Simulation summary

| Compound | Symmetry | Method | Volume [Å³ per atom] |
|---|---|---|---|
| LaNi2Th2N5 | Immm | r²SCAN | 13.8 |